{"formula": "IrCu5", "sg": "C2/m", "case": "at the lattice parameters of NiCu5", "xc": "PBEsol", "mean distance to the nearest neighbour [Å]": 2.451, "mean distance from the Ir site to its 12 nearest neighbours [Å]": 2.523}
{"formula": "delafossite CuInO2", "sg": "R-3m", "case": "-2% biaxial strain in the (0001) plane", "xc": "PBEsol+U", "theoretical band gap [eV]": 0.7}
{"formula": "In2AlGaO6", "sg": "Cm", "xc": "PBEsol", "hole mass (harmonic mean over directions) [m_e]": 2.553}
{"formula": "MnP-type FeP", "sg": "Pnma", "case": "+3.38% shear, axes [010] and [001]", "xc": "PBEsol", "mean distance to the nearest neighbour [Å]": 2.215, "shortest distance from Fe to its first shell of neighbours [Å]": 2.215, "longest distance from Fe to its first shell of neighbours [Å]": 2.326}
{"formula": "InSc2N3", "sg": "Cmc21", "case": "at the lattice parameters of InGa2N3", "xc": "PBEsol", "theoretical smallest direct gap [eV]": 3.519}
{"formula": "Cu2PF", "sg": "R-3m", "xc": "PET-MAD-S 1.6 (machine-learned potential)", "volume [Å³/atom]": 12}
{"formula": "FeNiB", "sg": "Fmmm", "case": "(010) in-plane biaxial strain of -2%", "xc": "LDA", "magnetic moment [μB/atom]": 0.7}
{"formula": "AlCl3", "case": "2D sheet, biaxially strained in plane by -1%", "xc": "PBE", "energy relative to the unstrained cell [meV/atom]": 1.726, "mean in-plane stress, positive in tension [N/m]": -0.555}